Calculated properties

Q: What does PBEsol ΔSCF on HSE06 geometries give for a Hf atom (bonded to 6 O at 1.95 to 2.32 Å; 3.4 Å from the defect's centre; 1.4 Å into the monoclinic HfO2 from the interface) at an O vacancy with added 2 H (charge +4; 0.1 Å into the amorphous SiO2 from the interface) in a stack of (001)-oriented monoclinic HfO2 on amorphous SiO2 (remark: atoms' shifts narrowly missed their lab check; one small model of the interface; the passivant doesn't stay bonded at the defect; a final state kept from drawing electrons into an empty level; the frozen core made Hf's shifts 21% too large in test molecules)?
A: The core-level Hf 4f binding-energy shift (relative to the same atom without the defect) is 1.08 eV, the initial-state part of the Hf 4f shift (relative to the same atom without the defect) is 1.09 eV and the final-state (screening) part of the Hf 4f shift (relative to the same atom without the defect) is -0.01 eV.

Task: estimate the PBEsol ΔSCF on HSE06 geometries result for a Hf atom (bonded to 1 H at 1.84 Å and 5 O at 1.92 to 2.30 Å; bonded to the added H; 2.0 Å into the amorphous HfO2 from the SiO2/HfO2 interface nearest the channel's lower face) at interstitial H (charge -1; 0.3 Å into the amorphous HfO2 from the SiO2/HfO2 interface nearest the channel's lower face) in a stack of HfO2/SiO2 on Si(110) (remark: atoms' shifts narrowly missed their lab check; one small model of the interface; a final state kept from drawing electrons into an empty level; the frozen core made Hf's shifts 21% too large in test molecules).
Answer: core-level Hf 4f binding-energy shift (relative to the mean line inside the amorphous HfO2 without the defect) -1.17 eV, initial-state part of the Hf 4f shift (relative to the mean line inside the amorphous HfO2 without the defect) -1.20 eV and final-state (screening) part of the Hf 4f shift (relative to the mean line inside the amorphous HfO2 without the defect) 0.03 eV